{"formula": "GaB2P2Sb", "sg": "P3m1, #156", "case": "at 20 GPa", "xc": "r2SCAN meta-GGA", "lowest zone-center optical phonon frequency (negative if imaginary) [cm⁻¹]": 81.94}
{"formula": "Cd2Pb2BiAs3", "sg": "C2, #5", "case": "lattice parameters set to Cd2Sn2BiAs3 values", "xc": "r2SCAN meta-GGA", "DOS within ~0.2 eV of EF [states/eV per atom]": 0.055}
{"formula": "Hf4NiGa", "sg": "I422", "xc": "r2SCAN meta-GGA", "mass per unit volume [g/cc]": 12.50, "nearest-neighbor distance averaged over all atoms [Å]": 2.725, "lattice parameter a [Å]": 6.585, "c lattice constant [Å]": 5.162, "mean bond length between the Ga site and its 10 nearest neighbours [Å]": 2.754}
{"formula": "Ti3Zn2Ga", "sg": "P4/mmm, #123", "xc": "SevenNet-0 (machine-learned potential)", "V/N [Å^3/atom]": 15.5}